First-principles data

U2RuIr5 (P4/mmm) by r²SCAN → volume 16.2 Å³/atom
CuNi7Mn2O10 (C2/m) by r2SCAN+U → highest magnetic moment on any atom 4.09 μ_B, magnetisation μ0M 0.43 T, min(E_non-FM) − EFM -77 meV per magnetic atom
RbCr(C2O4)2·2H2O (C2/m) by r2SCAN+U (remark: the magnetic order is undecided) → highest magnetic moment on any atom 2.44 μ_B, magnetisation μ0M 0.14 T, min(E_non-FM) − EFM 0.0 meV per magnetic atom
Ga4P5H3 (P1) by r²SCAN → energy relative to competing phases 49 meV/atom
FrTaCl6 (C2/c) by rev-vdW-DF2 → magnetic moment per atom 0.00 μB/atom
LiCa2ReH6 (Fm-3m) by r²SCAN → G 56.7 GPa, modulus of elasticity 135 GPa
W2FeB2 (P4/mbm) by GGA-PBEsol → formation enthalpy -0.43 eV per atom
Ca2SeCl2 (P-3m1) by r2SCAN+rVV10 → calculated Eg^dir 4.27 eV
CsRb2Au2Br (Cmcm) by r2SCAN+rVV10 → calculated density 5.72 g/cm³, cohesive energy 2.74 eV per atom
NbTeSe (C2/m) by r2SCAN+D4 → formation enthalpy -0.74 eV per atom
LiCuO (I4/mmm) by r²SCAN → magnetic moment per atom 0.00 μB/atom
AgTaI6 (C2/c) by r2SCAN+rVV10 → formation enthalpy -0.41 eV per atom